First-principles data

With r2SCAN+D3(BJ), we obtain for Sc4Mo4B3C3 (P-1) a density of states within about 0.4 eV of the Fermi energy of 0.457 states/eV per atom.

With rVV10, we obtain for TiSn₂PtSe₈ (P2/m) a density of states within about 0.4 eV of the Fermi energy of 0.354 states/eV per atom.

Calculations on L12 Ni₃Ge (Pm3̄m) with r2SCAN meta-GGA yield a density of states within about 0.4 eV of the Fermi energy of 0.649 states/eV per atom.

With r2SCAN meta-GGA, we obtain for nickel on the platinum site (next to 6 Pt and 6 Rh) in Rh₂Pt₇ (P3̄1m) (1/21 substitution) (remark: doubtful) a density of states within about 0.4 eV of the Fermi energy of 1.249 states/eV per atom and a cell spin magnetic moment of 13.45 μ_B.

With HISS, we obtain for neutral cobalt on the palladium site in PdPtCo₂Ge₂ (P4mm) (24-atom simulation cell) a density of states within about 0.4 eV of the Fermi energy of 0.231 states/eV per atom, a near-EF spin polarization of 11.78 %, a cell spin magnetic moment of 13.55 μ_B and a maximum atom-resolved spin moment of 2.208 μ_B.

Calculations on Hf₃BSe₃ (P2₁/m) with DFT-LDA yield a density of states within about 0.4 eV of the Fermi energy of 0.255 states/eV per atom.

With GFN1-xTB (tight binding), we obtain for lithium on the niobium site in NbS (P3m1) (1/18 substitution) (remark: doubtful: it relaxed to a cell whose proportions differ from the given one's by over 8%) a density of states within about 0.4 eV of the Fermi energy of 1.452 states/eV per atom.

With r2SCAN+rVV10, we obtain for oxygen on the nitrogen site (site 1 of 5) in Hf₇ZrC₃N₅ (P3m1) (O doping level: 20%) a density of states within about 0.4 eV of the Fermi energy of 0.251 states/eV per atom.

Calculations on palladium on the silver site in AgCuAu₂Sn₂ (C2/m) (1/6 substitution) with HSE06 hybrid DFT yield a density of states within about 0.4 eV of the Fermi energy of 0.274 states/eV per atom.

With DFT-LDA, we obtain for Mg₃Y₃Ir₂Zn (P31m) a density of states within about 0.4 eV of the Fermi energy of 0.649 states/eV per atom.

Calculations on a neutral calcium monovacancy (8-fold site) in Ca₃MgAg₂ (P4/mmm) (24-atom simulation cell) with HSE06 hybrid DFT yield a density of states within about 0.4 eV of the Fermi energy of 0.577 states/eV per atom.

Calculations on tellurium on the sulfur site in Y₄SnN₂S (P6̄m2) (1/4 substitution) with r2SCAN+SOC yield a density of states within about 0.4 eV of the Fermi energy of 0.325 states/eV per atom.

With r2SCAN meta-GGA, we obtain for a neutral native tellurium interstitial in KTlTe₅ (Cm) (28-atom simulation cell) (remark: doubtful) a density of states within about 0.4 eV of the Fermi energy of 0.223 states/eV per atom.

With optB88-vdW, we obtain for neutral arsenic on the silicon site in Ti₂SiAs₃ (P4̄m2) (48-atom simulation cell) a density of states within about 0.4 eV of the Fermi energy of 0.346 states/eV per atom.

Calculations on Zr substituting for Sc in ScNi2P2 (P-3m1) (1 in 6) with r2SCAN+SOC yield a density of states within about 0.4 eV of the Fermi energy of 0.678 states/eV per atom.

Calculations on a neutral aluminum monovacancy in Ti₄AlC₂S (P6̄m2) (32-atom simulation cell) with HSE06 hybrid DFT yield a density of states within about 0.4 eV of the Fermi energy of 0.313 states/eV per atom.